Compound & Symmetry & Method & Mean electron mass [m_e] \\
\hline
tetragonal CuMg$_2$GaS$_4$ & I$\bar{4}$2m & r2SCAN & 0.26 \\
rhombohedral Ba$_2$CuO$_2$Br & R$\bar{3}$m & r2SCAN+rVV10 & 1.10 \\
monoclinic ordered Hf$_{0.5}$Zr$_{0.5}$S$_3$ & Pm & r2SCAN+rVV10 & 0.76 \\
trigonal KNaCrO$_4$ & P3m1 & r2SCAN & 8.50 \\